Computed values

Crystal & Space group & Functional & Formation enthalpy [eV per atom] & measured \\
\hline
bismuth oxide & P-3m1, No. 164 & r2SCAN+rVV10 & -1.3 & Bi2O3 (monoclinic, P21/c): formation enthalpy -574 kJ/mol (298 K) \\